With the study of a defect (r²SCAN, against HSE06's band edges), we obtain for a Co interstitial defect in X2-scandium oxyorthosilicate a defect's formation energy in mid-gap, under the growth that favours it of 2.26 eV and an interstitial's formation energy in mid-gap, from its element of 2.26 eV.

Calculations on a Mg interstitial defect in orthorhombic zirconium(IV) nitride with the study of a defect (r²SCAN, against HSE06's band edges) yield a defect's formation energy in mid-gap, under the growth that favours it of 2.26 eV and an interstitial's formation energy in mid-gap, from its element of 0.40 eV.

With the study of a defect (r²SCAN+rVV10, against HSE06's band edges), we obtain for a substitutional Os impurity at the Mg site in zincblende magnesium selenide a defect's formation energy in mid-gap, under the growth that favours it of 3.92 eV.

Calculations on interstitial Br in Cu2ZnGeTe4 [I-4] with the study of a defect (r²SCAN, against HSE06's band edges) yield a defect's formation energy in mid-gap, under the growth that favours it of 2.95 eV and an interstitial's formation energy in mid-gap, from its element of 1.87 eV.

With the study of a defect (r²SCAN, against HSE06's band edges), we obtain for a substitutional Si impurity at the Te site in chalcopyrite copper aluminum telluride a defect's formation energy in mid-gap, under the growth that favours it of 1.87 eV.

Calculations on an Al interstitial defect in triclinic Sc4Hf3O12 [P-1] with the study of a defect (r²SCAN, against HSE06's band edges, with one trapped carrier's self-interaction removed) yield a defect's formation energy in mid-gap, under the growth that favours it of -1.76 eV and an interstitial's formation energy in mid-gap, from its element of -2.11 eV.

With the study of a defect (r²SCAN, against HSE06's band edges), we obtain for a Zn interstitial defect in cubic ordered In0.125Ga0.875As [F-43m] a defect's formation energy in mid-gap, under the growth that favours it of 1.90 eV and an interstitial's formation energy in mid-gap, from its element of 1.90 eV.

With the study of a defect (r²SCAN+rVV10, against HSE06's band edges), we obtain for a Cu interstitial defect in monoclinic BaBi2O4 [C2/m] a defect's formation energy in mid-gap, under the growth that favours it of 0.91 eV and a mid-gap cost of interstitial Cu from its element of 0.91 eV.

Calculations on As on Si's site in 4H-SiC [P63mc] with the study of a defect (r²SCAN, against HSE06's band edges) yield a defect's formation energy in mid-gap, under the growth that favours it of 1.70 eV and a defect's formation energy in mid-gap on its cheapest site, under the growth that favours it of 1.70 eV.

With the study of a defect (r²SCAN, against HSE06's band edges), we obtain for a substitutional Co impurity at the Ga site in wurtzite gallium(III) nitride [P63mc] a defect's formation energy in mid-gap, under the growth that favours it of 2.47 eV.

Calculations on a Fe interstitial defect in tetragonal ordered InSb0.5As0.5 [P-4m2] with the study of a defect (r²SCAN+rVV10, against HSE06's band edges) yield a defect's formation energy in mid-gap, under the growth that favours it of 1.68 eV and an interstitial's formation energy in mid-gap, from its element of 1.68 eV.

With the study of a defect (r²SCAN, against HSE06's band edges), we obtain for Fe on Al's site in zinc-blende AlP [F-43m] a defect's formation energy in mid-gap, under the growth that favours it of 1.53 eV.

Calculations on a substitutional Bi impurity at the Te site in wurtzite cadmium telluride [P63mc] with the study of a defect (r²SCAN+rVV10, against HSE06's band edges, with one trapped carrier's self-interaction removed) yield a defect's formation energy in mid-gap, under the growth that favours it of 0.96 eV.

With the study of a defect (r²SCAN, against HSE06's band edges), we obtain for a substitutional Mo impurity at the Ta site in trigonal Zn4Ta2O9 [P-3c1] a defect's formation energy in mid-gap, under the growth that favours it of -0.27 eV.

Calculations on a substitutional C impurity at the N site in monoclinic N3SO2F (fluorosulfonyl azide) [Cc] with the study of a defect (r²SCAN+rVV10, against HSE06's band edges) yield a defect's formation energy in mid-gap, under the growth that favours it of 1.72 eV.

With the study of a defect (r²SCAN, against HSE06's band edges), we obtain for a substitutional Hg impurity at the Al site in monoclinic Cu2Al2Se3S [C2] a defect's formation energy in mid-gap, under the growth that favours it of 0.25 eV.

With the study of a defect (r²SCAN+rVV10, against HSE06's band edges), we obtain for a substitutional Cr impurity at the C site in triclinic C5H7ON3S·3H2O [P-1] a defect's formation energy in mid-gap, under the growth that favours it of 3.43 eV.

Calculations on an Ag interstitial defect in hexagonal Zn2Ti3O8 [P63mc] with the study of a defect (r²SCAN, against HSE06's band edges) yield a defect's formation energy in mid-gap, under the growth that favours it of 2.02 eV and a mid-gap cost of interstitial Ag from its element of 2.02 eV.

With the study of a defect (r²SCAN, against HSE06's band edges), we obtain for a H interstitial defect in wurtzite aluminum nitride [P63mc] a defect's formation energy in mid-gap, under the growth that favours it of 2.62 eV.

Calculations on a substitutional K impurity at the Sr site in tetragonal Sr4Ti3O10 [I4/mmm] with the study of a defect (r²SCAN, against HSE06's band edges, with one trapped carrier's self-interaction removed) yield a defect's formation energy in mid-gap, under the growth that favours it of 0.37 eV.

With the study of a defect (r²SCAN+rVV10, against HSE06's band edges), we obtain for a substitutional La impurity at the Sr site in tetragonal Sr4Bi2O [I4mm] a defect's formation energy in mid-gap, under the growth that favours it of -0.35 eV and a defect's formation energy in mid-gap on its cheapest site, under the growth that favours it of -0.35 eV.

Calculations on a Zn interstitial defect in monoclinic Sr2Hf3O8 [C2/m] with the study of a defect (r²SCAN, against HSE06's band edges) yield a defect's formation energy in mid-gap, under the growth that favours it of 0.90 eV and an interstitial's formation energy in mid-gap, from its element of 0.90 eV.

With the study of a defect (r²SCAN, against HSE06's band edges), we obtain for a H interstitial defect in kesterite Cu2BeSnSe4 a defect's formation energy in mid-gap, under the growth that favours it of 1.66 eV.

Calculations on interstitial Mg in YTa3N6 [P21/m] with the study of a defect (r²SCAN, against HSE06's band edges) yield a defect's formation energy in mid-gap, under the growth that favours it of 1.97 eV and an interstitial's formation energy in mid-gap, from its element of -0.30 eV.